Within HSE, PbMgSe₂ in C2/m, monoclinic is found to have a calculated minimum direct energy gap of 2.048 eV.
Within GGA-PBEsol, Ag3AlS4 in Pc is found to have an average volume per atom of 21.3 Å^3/atom.